Simulation summary

| Compound | Space group | Case | Theory | net spin moment [Bohr magnetons per atom] |
|---|---|---|---|---|
| (10-11)-oriented LaSn6V6 surface | P6/mmm | 4.2 Å thick | PBEsol | 0.16 |